First-principles data

| Crystal | Symmetry | Case | Functional | Remark | Result |
|---|---|---|---|---|---|
| Cu1 Mg3 Zn2 | Cmmm | cell parameters taken from Mg$_3$Au$_2$Cu | HSE06 | - | min. optical phonon freq. at Γ (imag. as negative) 40.48 cm^-1 |
| Al3 As2 Ga4 N5 | Cm | - | HSE06 | - | theoretical band-gap energy 0.00 eV |
| Cu2 Se1 Sn1 Te3 Zn1 | Cm | +3% (001) biaxial strain, out-of-plane dimension fixed | AM05 | - | theoretical band-gap energy 0.00 eV |
| Ca1 Li4 N2 | I4$_1$/amd | - | vdW-DF2 | - | volume per atom 13.2 Å³ per atom |
| WMnAl | I4mm | on the lattice of CrMnAl | WC | - | density of states within about 0.2 eV of the Fermi energy 0.397 states/eV per atom; average Fermi velocity 3.787 10⁵ m/s |
| Sr2Fe2OSe2F2 | I4/mmm | at 12 GPa | PBEsol+DMFT | - | theoretical band-gap energy 2.11 eV |
| Cs1 Se3 Sn1 | P-1 | - | rev-vdW-DF2 | doubtful: it includes the strain energy of another functional's geometry | formation energy from the elements -0.68 eV/atom |
| CsTlSnF6 | P312 | - | r²SCAN | doubtful | hole conductivity effective mass (directional harmonic mean) 5.357 m₀ |
| Au1 Mg4 Rh1 | P4/mmm | - | r²SCAN | - | min. optical phonon freq. at Γ (imag. as negative) 54.12 cm^-1 |
| Hf1 Ni4 Pt1 | F-43m | - | SevenNet-l3i5 (machine-learned potential) | - | polycrystalline shear modulus in the Voigt-Reuss-Hill approximation 68.46 GPa; E$_{Hill}$ 184.4 GPa; C$_{11}$ 281.6 GPa; C$_{12}$ 159.6 GPa; C$_{44}$ 73.95 GPa; Poisson's ratio ν$_H$ in the Hill approximation 0.347 |
| Al2 Ga1 In2 Sb5 | R3m | - | PET-MAD-S 1.6 (machine-learned potential) | - | formation energy from the elements -0.23 eV/atom |
| Re1 S3 Se1 W1 | P3m1 | - | v2-sregTM | - | density of states within about 0.2 eV of the Fermi energy 0.496 states/eV per atom |
| Cd1 La3 O1 | Pm-3m | - | SG4 | - | min. optical phonon freq. at Γ (imag. as negative) 71.18 cm^-1 |
| Br2 Li4 O1 | I4/mmm | - | r²SCAN | - | static dielectric constant κ 12.5 |
| La2 Sc1 Y1 | Pmmm | - | HSE06 | - | theoretical band-gap energy 0.00 eV |
| Ni4 Ru1 Ta1 | F-43m | - | r²SCAN | doubtful | volume per atom 12.0 Å³ per atom |
| Hg1 Se1 Te1 Zn1 | P3m1 | biaxially strained by -1.5% in the (001) plane | PBEsol | without LO-TO splitting | ω$_{max}$(Γ) 215 cm^-1 |
| Br6 Cs2 K1 Mo1 | Fm-3m | cell parameters taken from Cs$_2$KMoCl$_6$ | r²SCAN | - | highest spin moment of any atom 2.298 μ_B |
| Ag1 Ba2 Mg3 | R-3m | - | PBEsol | - | compression modulus 26 GPa |
| B11 TiAu | - | - | PBEsol+DMFT | - | max. long-lived d moment (PM state) 0.091 μ_B; largest unscreened (instantaneous) d-shell local moment 1.658 μ_B; quasiparticle mass enhancement 1.153 |
| C3 Hf1 Ta1 V1 | P-3m1 | - | PBEsol | - | compression modulus 298 GPa |
| Al3BAs3Sb | P3m1 | - | HSE06 | - | volume per atom 22.1 Å³ per atom |
| Pb2 S3 Te1 Zn2 | Pm | - | r2SCAN+rVV10 | - | formation energy from the elements -0.68 eV/atom |
| Rh1 Ru1 Sn1 Zn1 | F-43m | - | r²SCAN | - | density of states within about 0.2 eV of the Fermi energy 0.285 states/eV per atom; average Fermi velocity 7.939 10⁵ m/s |
| Rb2CdO2 | Ibam | - | r²SCAN | - | theoretical direct gap E$_g$,dir 1.810 eV |
| As1 Fr1 Na2 O4 | I-42m | - | LDA | - | formation energy from the elements -1.91 eV/atom |
| Sn1 Te4 Zn3 | P-43m | - | rev-vdW-DF2 | - | formation energy from the elements -0.24 eV/atom |
| Al1 Co1 Ir1 Ti1 | F-43m | - | PET-OMat-S (machine-learned potential) | without LO-TO splitting | ω$_{max}$(Γ) 316 cm^-1 |
| Cd2 Mg2 S1 Se1 Te2 | Amm2 | - | HSE06 | - | formation energy from the elements -0.94 eV/atom |
| ordered HfTe$_{0.75}$Se$_{0.25}$ | C2 | - | LDA | - | theoretical band-gap energy 0.00 eV |
| As2 Ba1 Ti1 | P6$_3$/mmc | biaxially strained by +2.4% in the (0001) plane | HISS | - | min. optical phonon freq. at Γ (imag. as negative) 66.29 cm^-1 |
| hexagonal Al$_4$SiC$_4$ | - | +2.25% uniaxial deformation along [11-20] | PET-OMat-S (machine-learned potential) | - | E$_{strained}$ − E$_{unstrained}$ 5.084 meV atom⁻¹; stress along the uniaxial loading direction (positive for tension) 6.269 GPa |